DFT results

* Zr$_6$MoAu (I4/mmm): r2SCAN meta-GGA EFG V$_{zz}$ (Au) 0.87 ×10²¹ V/m², asymmetry parameter of the electric field gradient at Au 0.00